First-principles data

α-cristobalite SiO2(101) with 4.9 Q3 silanols per nm², etch step (*O)3SiF + HF(g) + NH3(g) → (*O)2SiF2 + *OH + NH3(g) (HF breaking the Si-O back bond, with NH3 as the proton's relay), surface unit cell of 1.63 nm² | ωB97M-V//r²SCAN+rVV10 with a CCSD(T) cluster correction (remark: not checked against measurements; a better way to the gas may need less) | desorption energy of the gaseous product: 0.58 eV
clean (100) surface of ZrN, etch step *NH2 + *NH → *N + NH3(g) (NH3 forming from NH2 and a neighbouring NH; once the site has reacted with 3 HCl), surface unit cell of 1.36 nm² | rev-vdW-DF2//r²SCAN+rVV10 (remark: not checked against measurements; its electronic state is in doubt) | desorption energy of the gaseous product: 1.29 eV